Calculated properties

With HSE, we obtain for Cs3K2AgSb2 (space group R-3m) (ε_biax = -4.5% in the (0001) plane) a calculated band gap of 1.8 eV. With HSE, we obtain for Cu2CoGeSe4 (space group I-42m) a calculated band gap of 1.1 eV. Calculations on Cs2MgSiS4 (space group I-42m) with r²SCAN+D3(BJ)-ATM+SOC yield a calculated band gap of 4.0 eV. With HSE, we obtain for BeHgZn2S4 (space group R3m) a calculated band gap of 2.0 eV. With revTPSS, we obtain for Mg2NiIr (space group Fm-3m) a calculated band gap of 0.0 eV. Calculations on YSc2GaN4 (space group Pmm2) with optB88-vdW yield a calculated band gap of 2.4 eV. Calculations on HfSeTe (space group P3m1) with rVV10 yield a calculated band gap of 0.0 eV. With AM05, we obtain for La2PtS (space group R-3m) a calculated band gap of 0.0 eV. With AM05, we obtain for ordered Ge0.2Si0.8 (space group R-3m) a calculated band gap of 0.5 eV. In the lab, Ge0.2Si0.8 (alloy, amorphous) shows an optical gap of 1.62 eV (film, hydrogenated (a-Si1-xGex:H), glow discharge). With LDA, we obtain for Ge6SSeTe4 (space group P3m1) (ε_biax = -2% in the (0001) plane) (remark: doubtful: the gap is so narrow that the bands may be crossed or inverted) a calculated band gap of 0.1 eV. With HISS+SOC, we obtain for CsNaCdO2 (space group C2/m) a calculated band gap of 3.2 eV. Calculations on Sc3SiC (space group Pm-3m) with GW (G0W0 from PBE) yield a calculated band gap of 0.0 eV.